Calculated properties

Crystal	Symmetry	Case	Theory	Remark	Result
(11-20)-oriented hexagonal Ru5Pt surface	#187	6.8 Å film	DFT (LDA)	-	D(E) averaged from about 0.2 eV below to about 0.2 eV above EF 1.343 states/eV per atom
(010)-oriented monoclinic Co7Ga3 surface	#12	4.0 Å film	DFT-HSE06	doubtful: the cells may be in different spin or electronic states, so their differences needn't come from the stated change	net magnetic moment μ 1.29 Bohr magnetons per atom
trigonal CsRbPtC2	#156	-	MS2	doubtful: it includes the strain energy of another functional's geometry	formation energy per atom 0.01 eV/atom
(100)-oriented tetragonal Zr3TiN4 surface	#139	11.2 Å film	MGGAC	-	D(E) averaged from about 0.2 eV below to about 0.2 eV above EF 0.382 states/eV per atom
Mn2CoGa	F-43m	-	r²SCAN+rVV10	doubtful: the average over energy may be far from the value at the Fermi level itself, and can even change the other way	D(E) averaged from about 0.4 eV below to about 0.4 eV above EF 0.390 states/eV per atom; spin polarization near the Fermi level 12.59 %
Ni4In2SnBi5	P-42m	-	DFT-r2SCAN	-	ρ 9.990 g/cm3; mean distance to the closest neighbouring atom 2.789 Å; a-axis length 6.449 Å; c 6.506 Å; average bond length from Sn to its 4 closest atoms 2.765 Å; average bond length from Bi to its 4 closest atoms 2.802 Å
rhombohedral Na2LiTlCl6	#146	Ag atom occupying a Na lattice site (site 1 of 2), 1 in 6	DFT-HSE06	-	ΔE_sub 2.70 eV
orthorhombic Cu4Cd2HfSnS8	#38	-	TASK	-	theoretical VBM–CBM gap 1.17 eV
(11-20)-oriented hexagonal CoPd surface	#187	6.6 Å film	DFT-PBEsol	-	E_vac − EF 4.64 eV
(001)-oriented monoclinic CsZnBr3 surface	#12	5.8 Å film	GAM	doubtful: it includes the strain energy of another functional's geometry	surface energy σ 0.07 J/m^2
(11-20)-oriented rhombohedral cesium tribromide surface	#166	9.6 Å film	HISS+SOC	-	theoretical VBM–CBM gap 3.34 eV
(001)-oriented monoclinic NiCu surface	#12	7.7 Å film	DFT-PBEsol	-	surface energy σ 2.38 J/m^2